* ordered Cs0.25K0.75Cl [R-3m]: PET-OMat-S (machine-learned potential) (remark: without LO-TO splitting) top zone-centre optical mode 176 cm^-1
* GeSi3Sn2 [Imm2]: DFT-PBE (remark: without LO-TO splitting) top zone-centre optical mode 411 cm^-1
* GeSiW [I4mm]: DFT-PBE (remark: without LO-TO splitting) top zone-centre optical mode 358 cm^-1
* ordered In0.5Ga0.5Se0.5Te0.5 [Cm]: PET-OMat-S+D3(BJ) (machine-learned potential) (remark: without LO-TO splitting) top zone-centre optical mode 267 cm^-1
* B6Mg2Mn [C2/m]: SevenNet-0 (machine-learned potential) (remark: without LO-TO splitting) top zone-centre optical mode 902 cm^-1
* ordered Ga0.5Al0.5As0.75Sb0.25 [R3m]: DFT-PBEsol (remark: without LO-TO splitting) top zone-centre optical mode 356 cm^-1
* Al4CuRh [I422]: PET-OMAD-S (machine-learned potential) (remark: without LO-TO splitting) top zone-centre optical mode 345 cm^-1
* Ge2Se2SnTe [P3m1]: DFT-PBE (remark: without LO-TO splitting) top zone-centre optical mode 179 cm^-1
* ordered AlP0.5As0.5 [R-3m]: DFT-PBE (remark: without LO-TO splitting) top zone-centre optical mode 316 cm^-1
* Si4TiV [F222]: SevenNet-0 (machine-learned potential) (remark: without LO-TO splitting) top zone-centre optical mode 349 cm^-1
* ClNTi2 [P-3m1]: DFT-PBEsol (remark: without LO-TO splitting) top zone-centre optical mode 585 cm^-1
* InSSbTe2 [R3m]: PBE+D3(BJ) (remark: without LO-TO splitting) top zone-centre optical mode 213 cm^-1